We ran transition-state theory on rev-vdW-DF2//r2SCAN+rVV10 on the reaction InCp → In* + C5H5* (InCp = (cyclopentadienyl)indium) at a full inhibitor layer of (dimethylamino)trimethylsilane (bound by SiMe3(NMe2) → SiC5H14N* + ½ H2; 2.0 per nm²), less one molecule per cell, on clean Mo(110) surface (1.54 nm² cell, gas at 10 Pa) (remark: not checked against measurements; with estimated vibrations) and found that its log10 of the net rate per site in s⁻¹ at 150 °C, for this reaction in the absence of competing ones is 4.3, its log10 of the net rate per site in s⁻¹ at 250 °C, for this reaction in the absence of competing ones is 4.2 and its log10 of the net rate per site in s⁻¹ at 350 °C, for this reaction in the absence of competing ones is 3.9. When the reaction HfCl4 → HfCl3* + Cl* at a full inhibitor layer of CF3C2H4SH (bound by CF3C2H4SH → C3H4SF3* + ½ H2; 6.1 per nm²) on clean W(110) surface (1.48 nm² cell, gas at 10 Pa) is calculated with transition-state theory on rev-vdW-DF2//r2SCAN+rVV10 (remark: not checked against measurements; a higher saddle may lie on the way; a product has no bond to the surface, and might desorb; an inhibitor lifts off the surface, over an unknown barrier; from a constrained structure, not a true saddle; includes a rearrangement of the surface; the inhibitors move aside, over an unknown barrier; the top may be a constrained point on the way into the layer; with estimated vibrations), the log10 of the net rate per site in s⁻¹ at 150 °C, for this reaction in the absence of competing ones is -36.1, the log10 of the net rate per site in s⁻¹ at 250 °C, for this reaction in the absence of competing ones is -29.5 and the log10 of the net rate per site in s⁻¹ at 350 °C, for this reaction in the absence of competing ones is -25.0. When the reaction C4H10N* + H2 → BuNH2 + H* at a full inhibitor layer of butylamine (bound by BuNH2 → C4H10N* + ½ H2; 2.5 per nm²) on bare Ru(0001) (1.57 nm² cell, gas at 10 Pa) is calculated with transition-state theory on r2SCAN+rVV10 (remark: this method missed its lab check on layers' densities and losses; a lower path may exist; the loss may only thin the layer), the log10 of the net rate per site in s⁻¹ at 150 °C, for this reaction in the absence of competing ones is 0.0, the log10 of the net rate per site in s⁻¹ at 250 °C, for this reaction in the absence of competing ones is 1.3, the log10 of the net rate per site in s⁻¹ at 350 °C, for this reaction in the absence of competing ones is 1.7 and the log10 of the net rate per site in s⁻¹ at 450 °C, for this reaction in the absence of competing ones is 2.0. We ran transition-state theory on HSE06-D3(BJ)//r2SCAN+rVV10 on the reaction RuEt(CO)2* + H2 → RuH(CO)2* + C2H6 on Cu2O(100) with 5.6 bridging OH per nm² (a model of copper's native oxide), carrying the product of O-H* + RuCpEt(CO)2 → O-RuEt(CO)2* + CpH (1.43 nm² cell, gas at 10 Pa) (remark: not checked against measurements; a higher saddle may lie on the way; its electronic state is in doubt; the path was followed in a higher electronic state; the precursor's own reaction is doubtful) and found that its log10 of the net rate per site in s⁻¹ at 150 °C, for this reaction in the absence of competing ones is -9.8, its log10 of the net rate per site in s⁻¹ at 250 °C, for this reaction in the absence of competing ones is -7.4, its log10 of the net rate per site in s⁻¹ at 350 °C, for this reaction in the absence of competing ones is -5.8 and its log10 of the net rate per site in s⁻¹ at 450 °C, for this reaction in the absence of competing ones is -4.6. We ran transition-state theory on optB88-vdW//r2SCAN+rVV10 on the reaction Mo(CO)6 → Mo(CO)5* + CO* at a full inhibitor layer of butyltrihydroxysilane (bound by Si(nBu)(OH)3 → SiC4H11O3* + ½ H2; 5.6 per nm²) on bare TiN(100) slab (1.78 nm² cell, gas at 10 Pa) (remark: not checked against measurements; a structure isn't fully relaxed; a surface atom is drawn up, over an unknown barrier; from a constrained structure, not a true saddle; its electronic state is in doubt; the final products' energy is unknown; with estimated vibrations) and found that its log10 of the net rate per site in s⁻¹ at 150 °C, for this reaction in the absence of competing ones is -114.9, its log10 of the net rate per site in s⁻¹ at 250 °C, for this reaction in the absence of competing ones is -93.3 and its log10 of the net rate per site in s⁻¹ at 350 °C, for this reaction in the absence of competing ones is -78.6. We ran transition-state theory on optB88-vdW//r2SCAN+rVV10 on the reaction O-H* + HfCl4 → O-HfCl3* + HCl at a full inhibitor layer of benzoic acid (bound by PhCOOH + OH* → C7H5O2* + H2O; 3.4 per nm²), less one molecule per cell, on a-SiO2 slab with 4.1 surface OH per nm² (1.45 nm² cell, gas at 10 Pa) (remark: not checked against measurements; one patch of a glass that a learned potential made; the slab has a lower form; with estimated vibrations) and found that its log10 of the net rate per site in s⁻¹ at 150 °C, for this reaction in the absence of competing ones is 0.3, its log10 of the net rate per site in s⁻¹ at 250 °C, for this reaction in the absence of competing ones is 2.6 and its log10 of the net rate per site in s⁻¹ at 350 °C, for this reaction in the absence of competing ones is 2.8. When the reaction Mo(cht)(CO)2* + H2 → Mo(cht)(CO)2(H2) (which leaves the surface) on β-Si3N4(0001) with 6.0 OH and 6.0 NH per nm², carrying the product of Mo(cht)(CO)3 → Mo(cht)(CO)2* + CO (1.50 nm² cell, gas at 10 Pa) is calculated with transition-state theory on ωB97M-V//r2SCAN+rVV10 (remark: not checked against measurements; the precursor's own reaction is doubtful; the slab has a lower form), the log10 of the net rate per site in s⁻¹ at 150 °C, for this reaction in the absence of competing ones is -3.8, the log10 of the net rate per site in s⁻¹ at 250 °C, for this reaction in the absence of competing ones is -2.3, the log10 of the net rate per site in s⁻¹ at 350 °C, for this reaction in the absence of competing ones is -1.3 and the log10 of the net rate per site in s⁻¹ at 450 °C, for this reaction in the absence of competing ones is -0.6. We ran transition-state theory on r2SCAN+rVV10 on the reaction O-H* + HfCl4 → O-HfCl3* + HCl at a full inhibitor layer of pinacolborane (bound by HBpin + H* → BC6H12O2* + H2; 3.3 per nm²) on amorphous HfO2 with 6.7 OH per nm² (1.19 nm² cell, gas at 10 Pa) (remark: not checked against measurements; from a constrained structure, not a true saddle; includes a rearrangement of the surface; one patch of a glass that a learned potential made; other bonds change too; the separated products may be too high; the true top may be higher; with estimated vibrations) and found that its log10 of the net rate per site in s⁻¹ at 150 °C, for this reaction in the absence of competing ones is -17.5, its log10 of the net rate per site in s⁻¹ at 250 °C, for this reaction in the absence of competing ones is -14.4 and its log10 of the net rate per site in s⁻¹ at 350 °C, for this reaction in the absence of competing ones is -12.3. We ran transition-state theory on r2SCAN+rVV10 on the reaction Ru(acac)3 → C15H20O6Ru* + H* (by C-H scission; Ru(acac)3 = tris(acetylacetonato)ruthenium) on clean Cu(111) surface (1.48 nm² cell, gas at 10 Pa) (remark: this method missed its lab check on sticking probabilities; a lower, reacted state exists; assumes that the H is carried off; with estimated vibrations) and found that its log10 of the net rate per site in s⁻¹ at 150 °C, for this reaction in the absence of competing ones is 1.3, its log10 of the net rate per site in s⁻¹ at 250 °C, for this reaction in the absence of competing ones is 0.2, its log10 of the net rate per site in s⁻¹ at 350 °C, for this reaction in the absence of competing ones is -0.6 and its log10 of the net rate per site in s⁻¹ at 450 °C, for this reaction in the absence of competing ones is -1.1. When the reaction O-H* + Ru(tmm)(CO)3 → O-Ru(CO)3(tmm·H)* (Ru(tmm)(CO)3 = tricarbonyl(trimethylenemethane)ruthenium) at a full inhibitor layer of ethanol (bound by EtOH + OH* → C2H5O* + H2O; 5.7 per nm²), less one molecule per cell, on Co native oxide surface model: wurtzite CoO(0001), 5.7 OH/nm², all bridging (1.40 nm² cell, gas at 10 Pa) is calculated with transition-state theory on optB88-vdW//r2SCAN+rVV10 (remark: not checked against measurements; a higher saddle may lie on the way; a product has no bond to the surface, and might desorb; a surface atom is drawn up, over an unknown barrier; from a constrained structure, not a true saddle; other bonds change too; the constraint may raise the top; the product can fall back, so it assumes a further step that takes 1 s; this method nearly closes the oxide's gap; with estimated vibrations), the log10 of the net rate per site in s⁻¹ at 150 °C, for this reaction in the absence of competing ones is -27.2, the log10 of the net rate per site in s⁻¹ at 250 °C, for this reaction in the absence of competing ones is -24.1 and the log10 of the net rate per site in s⁻¹ at 350 °C, for this reaction in the absence of competing ones is -22.4. We ran transition-state theory on r2SCAN+rVV10 on the reaction C4H10O3P* + H2O → BuPO3H2 + OH* at a full inhibitor layer of butylphosphonic acid (bound by BuPO3H2 + OH* → PC4H10O3* + H2O; 5.4 per nm²) on a-Al2O3 slab with 7.2 surface OH per nm² (1.11 nm² cell, gas at 10 Pa) (remark: this method missed its lab check on layers' densities and losses; an upper limit; one patch of a glass that a learned potential made; other bonds change too; the loss may only thin the layer; the reference surface relaxed to a lower form; the slab has a lower form) and found that its log10 of the net rate per site in s⁻¹ at 150 °C, for this reaction in the absence of competing ones is -9.2, its log10 of the net rate per site in s⁻¹ at 250 °C, for this reaction in the absence of competing ones is -6.0, its log10 of the net rate per site in s⁻¹ at 350 °C, for this reaction in the absence of competing ones is -4.7 and its log10 of the net rate per site in s⁻¹ at 450 °C, for this reaction in the absence of competing ones is -4.0. When the reaction O-H* + Ru(tmm)(CO)3 → O-Ru(CO)3(tmm·H)* (Ru(tmm)(CO)3 = tricarbonyl(trimethylenemethane)ruthenium) at a full inhibitor layer of butanethiol (bound by BuSH + OH* → C4H9S* + H2O; 4.1 per nm²), less one molecule per cell, on amorphous MoO3 slab with a surface OH density of 4.1 per nm², modeling the native oxide on molybdenum (1.46 nm² cell, gas at 10 Pa) is calculated with transition-state theory on rev-vdW-DF2//r2SCAN+rVV10 (remark: not checked against measurements; from a constrained structure, not a true saddle; one patch of a glass that a learned potential made; the product can fall back, so it assumes a further step that takes 1 s; with estimated vibrations), the log10 of the net rate per site in s⁻¹ at 150 °C, for this reaction in the absence of competing ones is -13.9, the log10 of the net rate per site in s⁻¹ at 250 °C, for this reaction in the absence of competing ones is -12.3 and the log10 of the net rate per site in s⁻¹ at 350 °C, for this reaction in the absence of competing ones is -12.4.